DFT results

transition-state theory on r2SCAN+rVV10 gives the reaction [C2H3O2]* + Mo(MeCp)(CO)2(NO) → [C2H3O2]Mo(MeCp)(CO)(NO)* + CO (Mo(MeCp)(CO)2(NO) = dicarbonyl(methylcyclopentadienyl)(nitrosyl)molybdenum) at a full inhibitor layer of acetic acid (bound by AcOH + OH* → C2H3O2* + H2O; 3.4 per nm²), less one molecule per cell, on a-SiO2 with a surface OH coverage of 4.1 per nm² (in-plane cell area 1.45 nm², pressure of the gas 10 Pa) (remark: not checked against measurements; from a constrained structure, not a true saddle; one patch of a glass that a learned potential made; the slab has a lower form; with estimated vibrations) a Arrhenius activation energy of the reaction from the adsorbed state (250 °C) of 1.62 eV, a log10 of the prefactor of the reaction from the adsorbed state in s⁻¹ (250 °C) of 12.5, a log10 of the rate constant of the reaction from the adsorbed state in s⁻¹ (250 °C) of -3.1, a log10 of the reverse rate constant in s⁻¹ (250 °C) of 12.7 and a log10 of the reaction probability per collision (250 °C) of -14.6.

transition-state theory on optB88-vdW//r2SCAN+rVV10 predicts that MoO2Cl2 adsorbed on a full inhibitor layer of (dimethylamino)trimethylsilane (bound by SiMe3(NMe2) + H* → SiC3H9* + C2H7N; 3.1 per nm²), less one molecule per cell, on hydroxylated (-111) surface of monoclinic HfO2 with terminal and bridging OH coverages of 2.3 and 2.3 nm⁻², respectively (cell footprint 1.31 nm²) (remark: not checked against measurements; the reference layer relaxed to a lower form; with estimated vibrations) has a Arrhenius activation energy of molecular desorption (400 °C) of 1.64 eV, a log10 of the rate constant of molecular desorption in s⁻¹ (250 °C) of 1.3, a log10 of the rate constant of molecular desorption in s⁻¹ (400 °C) of 4.8 and a log10 of the rate constant of molecular desorption in s⁻¹ (550 °C) of 7.0.

r2SCAN+rVV10 gives the reaction MoOF4 → MoF4* + O* at a full inhibitor layer of aniline (bound by aniline → C6H6N* + ½ H2; 2.7 per nm²), less one molecule per cell, on clean tungsten (110) surface (cell footprint 1.48 nm²) (remark: not checked against measurements; from a constrained structure, not a true saddle) a transition-state energy (relative to the separated reactants) of -4.62 eV and a shift of the transition-state energy by the inhibitor (inhibited less uninhibited surface, each at its best site) of -0.35 eV.

transition-state theory on r2SCAN+rVV10 gives the reaction [C9H21NO3Si]H* + HfCl4 → [C9H21NO3Si]HfCl3* + HCl at a full inhibitor layer of (3-aminopropyl)triethoxysilane (bound by APTES → SiC9H22NO3* + H*; 1.7 per nm²), less one molecule per cell, on amorphous Si3N4 with 4.3 NH2 and 4.3 NH per nm² (1.16 nm² cell, gas at 10 Pa) (remark: not checked against measurements; its edge-sharing tetrahedra may be unusually reactive; no saddle was found; one patch of a glass that a learned potential made; the products lie above the transition state; the slab has a lower form; with estimated vibrations) a log10 of the net rate per site in s⁻¹, ignoring competing reactions (150 °C) of -8.7, a log10 of the net rate per site in s⁻¹, ignoring competing reactions (250 °C) of -3.9 and a log10 of the net rate per site in s⁻¹, ignoring competing reactions (350 °C) of -0.6.

RPBE//r2SCAN+rVV10 gives methoxo(methyl)bis(methylcyclopentadienyl)hafnium adsorbed on Ru(0001), with a quarter layer of O in hcp hollows (2×2) (1.01 nm² cell) (remark: not checked against measurements; crowded by its periodic images) a molecular adsorption energy (negative if bound) of 1.84 eV.

optB88-vdW//r2SCAN+rVV10 predicts that the reaction O-H* + MoO2Cl2 → O-MoO2Cl* + HCl at a full inhibitor layer of butylphosphonic acid (bound by BuPO3H2 + OH* → PC4H10O3* + H2O; 1.4 per nm²), less one molecule per cell, on a-WO3 surface (4.1 OH nm⁻²) representing the native oxide of tungsten (cell footprint 1.46 nm²) (remark: not checked against measurements; a lower path may exist; from a constrained structure, not a true saddle; one patch of a glass that a learned potential made; the constraint may raise the top) has a transition-state energy (relative to the separated reactants) of -0.19 eV, an activation barrier (from the adsorbed state) of 0.68 eV and a shift of the transition-state energy by the inhibitor (inhibited less uninhibited surface, each at its best site) of 0.09 eV.

rev-vdW-DF2//r2SCAN+rVV10 predicts that the reaction Mo(CO)6 → Mo(CO)5* + CO* at a full inhibitor layer of butyltrihydroxysilane (bound by Si(nBu)(OH)3 → SiC4H11O3* + ½ H2; 5.6 per nm²) on bare (100) face of TiN (cell footprint 1.78 nm²) (remark: not checked against measurements; a structure isn't fully relaxed; a surface atom is drawn up, over an unknown barrier; from a constrained structure, not a true saddle; its electronic state is in doubt) has a transition-state energy (relative to the separated reactants) of 9.85 eV, an activation barrier (from the adsorbed state) of 10.11 eV and a shift of the transition-state energy by the inhibitor (inhibited less uninhibited surface, each at its best site) of 10.42 eV.

r2SCAN+rVV10 gives the reaction Ru(EtCp)2 → C14H17Ru* + H* (by C-H scission; Ru(EtCp)2 = bis(ethylcyclopentadienyl)ruthenium) at a full inhibitor layer of thiophene (bound by thiophene → C4H3S* + ½ H2; 4.7 per nm²), less one molecule per cell, on clean copper (111) surface (cell footprint 1.48 nm²) (remark: not checked against measurements) a transition-state energy (relative to the separated reactants) of 0.96 eV, an activation barrier (from the adsorbed state) of 1.92 eV, a shift of the transition-state energy by the inhibitor (inhibited less uninhibited surface, each at its best site) of 1.01 eV and a reaction energy (from the separated reactants to the adsorbed products) of 0.06 eV.

rev-vdW-DF2//r2SCAN+rVV10 gives the reaction Hf(NMe2)4 → Hf(NMe2)3* + NMe2* (Hf(NMe2)4 = tetrakis(dimethylamido)hafnium) at a full inhibitor layer of butanethiol (bound by BuSH → C4H9S* + ½ H2; 6.5 per nm²) on bare (110) face of NiAl (cell footprint 0.92 nm²) (remark: not checked against measurements; a surface atom is drawn up, over an unknown barrier; an inhibitor lifts off the surface, over an unknown barrier; an unconfirmed saddle; crowded by its periodic images; includes a rearrangement of the surface) an activation barrier (from the adsorbed state) of 1.99 eV.

optB88-vdW//r2SCAN+rVV10 predicts that the reaction MoCl5 → MoCl4* + Cl* at a full inhibitor layer of aniline (bound by aniline + OH* → C6H6N* + H2O; 3.3 per nm²) on hydroxylated hexagonal La2O3(0001), with 10.0 OH per nm² (1.20 nm² cell) (remark: not checked against measurements; a higher saddle may lie on the way; an unconfirmed saddle; other bonds change too; the inhibitors move aside, over an unknown barrier; the slab has a lower form; the surface has many forms, and lower ones may exist) has a transition-state energy (relative to the separated reactants) of -0.28 eV and a shift of the transition-state energy by the inhibitor (inhibited less uninhibited surface, each at its best site) of 3.61 eV.

RPBE//r2SCAN+rVV10 predicts that a full inhibitor layer of bis(dimethylamino)dimethylsilane (bound by SiMe2(NMe2)2 → SiC4H12N* + C2H6N*) on bare TaN(100), cubic phase, distorted (inhibitor coverage 1.3 nm⁻² (molecules), 1.54 nm² cell) (remark: r2SCAN+rVV10 missed its lab check on layers' densities and losses; its electronic state is in doubt) has a mean reaction energy per molecule of 0.23 eV.

transition-state theory on HSE06-D3(BJ)//r2SCAN+rVV10 gives the reaction MoOF3* + H2 → MoHOF2* + HF on Cu2O(100) (5.6 bridging OH/nm², a model of copper's native oxide) after O-H* + MoOF4 → O-MoOF3* + HF, with its product in place (in-plane cell area 1.43 nm², pressure of the gas 10 Pa) (remark: not checked against measurements; its electronic state is in doubt; the precursor's own reaction is doubtful) a Arrhenius activation energy of the reaction from the adsorbed state (250 °C) of 1.02 eV, a log10 of the rate constant of the reaction from the adsorbed state in s⁻¹ (250 °C) of 0.3, a log10 of the reverse rate constant in s⁻¹ (250 °C) of 10.5, a Arrhenius activation energy of desorption of the gaseous product (250 °C) of 0.42 eV, a log10 of the rate constant of desorption of the gaseous product in s⁻¹ (250 °C) of 11.2 and a log10 of the reaction probability per collision (250 °C) of -12.2.

transition-state theory on rev-vdW-DF2//r2SCAN+rVV10 gives H2O adsorbed on a full inhibitor layer of butanal (bound by butanal → C4H7O* + ½ H2; 5.4 per nm²) on bare Pt(111) (1.67 nm² cell, gas at 10 Pa) (remark: r2SCAN+rVV10 missed its lab check on layers' densities and losses) a log10 of the equilibrium fractional coverage by the intact molecule, ignoring reactions (250 °C) of -11.6.

transition-state theory on r2SCAN+rVV10 predicts that the reaction [C5H7O2]* + Ru(tmm)(CO)3 → [C5H7O2]Ru(tmm)(CO)2* + CO (Ru(tmm)(CO)3 = tricarbonyl(trimethylenemethane)ruthenium) at a full inhibitor layer of acetylacetone (enol) (bound by Hacac + OH* → C5H7O2* + H2O; 2.5 per nm²) on amorphous RuO2 film on Ru(0001) bearing 3.8 OH/nm² (model of the native oxide on Ru) (in-plane cell area 1.57 nm², pressure of the gas 10 Pa) (remark: not checked against measurements; one patch of a glass that a learned potential made; with estimated vibrations) has a log10 of the prefactor of the reaction from the adsorbed state in s⁻¹ (250 °C) of 12.4 and a log10 of the rate constant of the reaction from the adsorbed state in s⁻¹ (250 °C) of -2.5.

transition-state theory on r2SCAN+rVV10 gives the reaction MoO2Cl2 → MoOCl2* + O* at a full inhibitor layer of (dimethylamino)dimethyl(octyl)silane (bound by SiMe2(nOct)(NMe2) → SiC12H28N* + ½ H2; 2.6 per nm²) on clean molybdenum (110) surface (in-plane cell area 1.54 nm², pressure of the gas 10 Pa) (remark: not checked against measurements; from a constrained structure, not a true saddle; the top may be a constrained point on the way into the layer; with estimated vibrations) a log10 of the reaction probability per collision (400 °C) of -1.1.

r2SCAN+rVV10 predicts that bis(ethylcyclopentadienyl)ruthenium adsorbed on rutile SnO2(110) with 4.7 nm⁻² terminal OH and 4.7 nm⁻² bridging OH (cell footprint 1.29 nm²) (remark: an electron probably moves on adsorption; sensitive to the slab's thickness) has a change in the cell's dipole moment on adsorption (positive if its positive end points outward) of 0.40 e Å, a zero-point correction to the adsorption energy of 0.01 eV and a harmonic entropy of adsorption (250 °C, 1 bar) of -181 J/(mol K).